First-principles data

[RPBE] N(Ga)2(Al) dangling-bond defect near the interfaces of Si3N4 with the polar faces of Al0.25Ga0.75N, 0.9 Å into the Al0.25Ga0.75N from interface 2, the N face, (000-1), of Al0.25Ga0.75N against Si3N4, total charge 0, reaction: N-H + H′2 → N-H′ + HH′ (remark: one path at one site in one model; not checked against measurements): E(initial) w.r.t. isolated passivated site (q = 0) + gas-phase H2 = 0.51 eV, transition state (TS) energy with the non-interacting neutral passivated defect and H2 gas molecule as the reference = 2.56 eV, final-state energy relative to the isolated neutral passivated site and gas-phase H2 = 0.51 eV
[DFT (LDA)] bilayer of α-In2Se3-type In2S3 (fourfold side down) on α-In2Se3-type In2S3 (fourfold side up) midway between AcBbA BcCaB and AcBbA CaAbC stacking, under a vertical pressure of 2 GPa, sites lettered from the bottom, anions in capitals (remark: not checked against measurements; a layer's own planes slip at some shifts, so it may keep its form only by symmetry): energy (enthalpy) relative to AcBbA BcCaB stacking = 43.64 meV per unit cell, distance from the top atomic plane of the lower layer to the bottom atomic plane of the upper layer = 2.716 Å
[PBEsol on HSE06 geometries] α-quartz SiO2, S_O-N_O associate, charge 0, spin 1/2, about C1 symmetry, nucleus: Si with 3 O at 1.60 to 1.61 Å and 1 S at 2.09 Å, 4.33 Å from the atom with the most spin: Voronoi spin population of the atom = 0.015 electrons
[DFT (r2SCAN)] Ru in Fm-3m, in compression along [111], other stresses relaxed: transverse strain ε_[1-10] under an applied compressive strain of 0.8% = 0.2 %, transverse strain ε_[1-10] under an applied compressive strain of 2% = 0.4 %, transverse strain ε_[1-10] under an applied compressive strain of 4% = 0.9 %
[LAK on r2SCAN geometries] InSb (F-43m) with Si replacing 6.25% of the Sb atoms (9.0×10²⁰ cm⁻³), periodic array of neutral dopants, at the undoped r2SCAN+rVV10 lattice, no spin-orbit coupling (remark: not checked against measurements): distance of the Fermi level below the top of the valence band when as many holes are added to the undoped host's rigid bands = 0.305 eV, Fermi-level DOS of the undoped crystal in the rigid-band approximation (RBA) at the same hole density p = 4.9e+21 per eV per cm³
[r2SCAN with HSE06 band edges] hafnon (HfSiO4), As_i (remark: a lower state may be missing; a charge may not be stable; an unsure finite-size correction; the carriers may be the host's own; the host's gap may be too narrow; the carriers probably lie mostly on the host's atoms): (-3/-5) CTL above the VBM = 7.10 eV, (-3/-5) CTL below the CBM = 0.14 eV
[RPBE ΔSCF on r2SCAN+rVV10 geometries] TiN(111), with a full layer of NH in the places of the next N, Hf atom (bonded to 4 F, and to 3 N of the surface) of intact adsorbed HfF4, coverage 1.08 per nm² (remark: not checked against measurements; an idealized termination; less sure for a transition metal in a compound): EB(Hf 4f7/2) + Φ(adsorbate-free surface) − EB(Hf 4f7/2 of Hf bonded to 4 F in gas-phase HfF4) = -6.32 eV
[DD-r2SCAN] alpha-SnO in P4/nmm, V_O, net spin 1 μB at charge +1 and 0 μB at charge 0 (remark: one charge is never the lowest (negative U); such values missed their lab check): reorganization energy in charge state +1, from the optimized geometry of charge state 0 = 0.44 eV, electron–phonon coupling strength (Huang–Rhys factor) in charge state +1, from the geometry of charge state 0 = 21, effective harmonic phonon energy of the q = +1 potential energy curve in the +1/0 configuration coordinate diagram = 16 meV, reorganization energy in charge state 0, from the optimized geometry of charge state +1 = 0.49 eV, electron–phonon coupling strength (Huang–Rhys factor) in charge state 0, from the geometry of charge state +1 = 22, effective harmonic phonon energy of the q = 0 potential energy curve in the +1/0 configuration coordinate diagram = 17 meV
[RPBE//rev-vdW-DF2] SiH3SiH2 adsorbed on Si-terminated CoSi2(111) precovered with 2.7 (Cp) per nm², 1.49 nm² cell (remark: the same calculation in rev-vdW-DF2 missed its lab check on clean surfaces; the layer rearranges into a higher form than its reference, and a lower one may exist; the search may have missed a lower arrangement of the layer): formation energy with SiH4(g) and H2(g) as reference states = 0.20 eV
[PBEsol ΔSCF on r2SCAN+rVV10 geometries] bare Ir(111) surface, C atom (bonded to 3 H and N) of intact adsorbed HNEtMe, coverage 0.98 per nm² (remark: its lab check passed, but had no case like this): C 1s binding energy (referenced to the Fermi level, calibrated to one measured line) = 285.29 eV
[r2SCAN+rVV10] substrate-free Hf0.5Zr0.5O2 film 5 cation layers thick, cut parallel to the (211) plane of the antipolar Pbca crystal, indexed on a 10.0 × 5.2 × 5.1 Å cell, Hf and Zr in alternate planes, at +1.5% biaxial strain, bare (remark: not checked against measurements; it may have no barrier to the lower form; only metastable; the k-mesh can miss a band edge): ionisation energy on the higher-vacuum-level side = 6.99 eV, E_vac − E_VBM at the surface with the lower E_vac = 6.95 eV, EEA on the high-vacuum-level side of the film = 2.93 eV, electron affinity Eea of the termination with the lower vacuum energy = 2.88 eV, calculated energy band gap (counting any surface states) = 4.06 eV
[DFT (r2SCAN)] AlSb in F-43m, in tension along [100], other stresses relaxed (remark: this method missed its lab check): ideal strength in tension (first peak of the true stress vs. strain curve) = 16.9 GPa, theoretical strength as a fraction of the modulus of elasticity E = 0.280
[B2GP-PLYP-D3(BJ)//ωB97X-D3(BJ)] gas-phase dissociation AsH(OiPr)2 → As(OiPr)2 + H (remark: not checked against measurements): bond dissociation energy D_0 = 2.82 eV
[LAK on r2SCAN geometries] amorphous indium zinc oxide with an atomic In:Zn ratio of 2:1, O atom (bonded to 2 In and 2 Zn; 3.51 Å from the defect) at an O vacancy holding one H (charge -1; as H on metal; the missing O was bonded to 3 In and 1 Zn; nearest metals In at 1.9 Å, In at 2.1 Å, In at 2.6 Å, Zn at 2.7 Å and In at 2.9 Å) (remark: such values missed their lab check; a learned potential made the glass; it may ionize in a larger cell; metals trap two of the electrons, and in HSE06 such forms are almost never as stable as charge +1; the sign means little, as η is near 1): C_Q (e²qQ/h) of ¹⁷O = 2.13 MHz
[DFT (r2SCAN)] m-HfO2, S_O-Lu_Hf associate, charge +3, at a 3-fold site of O, C1 symmetry, local vibrational mode: the 2nd highest of 2, mainly a stretch of O-S (remark: may lie within the host's longitudinal optical band): mode kinetic energy fraction on O at 1.60 Å from the defect's S = 0.59, proportion of the vibrational mode's kinetic energy localised on the sulfur of the defect = 0.28, mode kinetic energy fraction on O at 1.57 Å from the defect's S = 0.04
[DD-PBE0 on HSE06 geometries] zinc-blende InP in F-43m, Si on In's site next to interstitial H, charge +1, spin 1/2, about C3v symmetry, nucleus: In with 4 P at 2.55 to 2.56 Å, 6.23 Å from the atom with the most spin, mean of 3 alike (remark: this charge is never the stable one): Voronoi spin population of the atom = 0.005 electrons
[r2SCAN on HSE06 geometries] wurtzite AlN in P63mc, Hf on Al's site, charge 0, spin 1/2, about Cs symmetry, nucleus: Al with 4 N at 1.87 to 1.90 Å, 5.27 Å from the atom with the most spin (remark: the isotropic part lacks core polarization): ²⁷Al Fermi contact coupling A_iso = 19.4 MHz, b(²⁷Al) = (A∥ − A_iso)/2 = 1.00 MHz
[DFT (r2SCAN)] AlNb3 in Pm-3n, unsupported (100) film with a thickness of 0.72 nm, made, 5 atomic layers, both faces Al/Nb-terminated, 300 K, current along the less conductive in-plane <100> axis (remark: not checked against measurements; magnetic here, unlike the bulk, perhaps spuriously; functionals differ widely on its moments): ballistic conductance per unit width G/W = 4.55 G₀/nm, ballistic electrical conductance divided by cross-section area = 0.492 ×10¹⁵ S/m², ballistic conductance per unit area normalised by its bulk value = 0.511, σ/σ_bulk in the constant relaxation time approximation with τ = τ_bulk = 0.480, G↑/(G↑ + G↓) in the ballistic limit (↑ = majority spin) = 45 %
[r2SCAN+rVV10] β-Si3N4(0001) (Cl: 6.0 nm⁻², NH: 6.0 nm⁻²), etch step (*N)2(*NH)SiCl + HCl(g) + H2O(g) → (*N)2SiCl2···*NH2 + H2O(g) (HCl adding across the Si-N back bond (to *NH), with H2O as the proton's relay), 1.50 nm² cell (remark: one edge is a state of the slab's back): vacuum-aligned HOMO level of the starting slab = -6.42 eV, slab LUMO energy vs. vacuum before the reaction step = -1.85 eV, E_HOMO − E_vac of the slab (after the step, any gaseous product desorbed) = -6.61 eV, lowest unoccupied energy level of the slab relative to vacuum after the reaction step and removal of any gaseous product = -2.32 eV
[harmonic transition-state theory on rev-vdW-DF2] reaction cyclo[C(CH3)N(CH3)SiH2N(CH3)]* → SiH2N(C(CH3)(NCH3))(CH3)* on Ni/Si-terminated NiSi(010) (axes b < a < c) (remark: this method missed its lab check on barriers): decadic logarithm of the forward rate coefficient in s⁻¹ at 200 °C = 8.7, decadic logarithm of the forward rate coefficient in s⁻¹ at 300 °C = 9.5, decadic logarithm of the forward rate coefficient in s⁻¹ at 400 °C = 10.1, log₁₀ of the backward rate constant kb (s⁻¹) at 300 °C = 8.7
[G0W0@ωB97X-D3(BJ)//ωB97X-D3(BJ)] gaseous S3, name: trisulfur (remark: not checked against measurements): electron binding energy of occupied level 7, numbered downward from the highest with degenerate levels taken together = 22.6 eV, electron binding energy of occupied level 8, numbered downward from the highest with degenerate levels taken together = 26.7 eV
[DFT (r2SCAN)] an O vacancy with 2 N in place of 2 O beside it near the interface of orthorhombic Hf0.5Zr0.5O2(100) on amorphous Al2O3, 0.7 Å into the amorphous Al2O3 from interface 1 (remark: one site in one model; a metastable level in HSE06; the same calculation in HSE06 missed its lab check): thermodynamic transition level (+2/+1) with respect to the valence band maximum of orthorhombic Hf0.5Zr0.5O2 = 1.75 eV, thermodynamic transition level (+1/0) with respect to the valence band maximum of orthorhombic Hf0.5Zr0.5O2 = 1.60 eV
[hybrid DFT (HSE06)] α-Al2O3, La_Al-Hf_Al associate, charge 0, spin 1/2, about C3 symmetry, nucleus: Al with 6 O at 1.84 to 2.01 Å, 3.57 Å from the atom with the most spin, mean of 3 alike: ²⁷Al CQ = -3.94 MHz, nuclear quadrupole coupling asymmetry η = 0.68, Voronoi spin population of the atom = 0.001 electrons
[harmonic transition-state theory on RPBE//rev-vdW-DF2] the reaction cyclo[CH(SiI3)CHCHCHCH]* → (Cp)* + SiI3* on Mo/Si-terminated tetragonal MoSi2(110) (remark: the path may rise further; only an estimate, as no saddle converged): decadic logarithm of the forward rate coefficient in s⁻¹ at 200 °C = 4.0, decadic logarithm of the forward rate coefficient in s⁻¹ at 300 °C = 5.3, decadic logarithm of the forward rate coefficient in s⁻¹ at 400 °C = 6.2, log10(k_rev/s⁻¹) at 300 °C, per site at unit coverages = 2.9, log10 of the reaction probability per gas-surface collision at 300 °C = -3.3